First-principles data

L12 Au3Cu, Bi substitutional on Au, 1 in 24 by PBEsol -> energy of substitution 0.87 eV
ordered Sn0.4Si0.1Ge0.5 in Cm, Sb substitutional on Sn (site 2 of 4), 1 in 12 by HSE06 -> energy of substitution 0.69 eV
Ag8Cu4La in C2/m, Pt substitutional on Ag (14-fold site), 1 in 16 by vdW-DF-C09 (remark: doubtful: it includes the strain energy of another functional's geometry) -> energy of substitution -0.62 eV
GeSi5C5Sn in P3, B substituting for C (site 2 of 3), 1 in 30 by r2SCAN -> energy of substitution 1.18 eV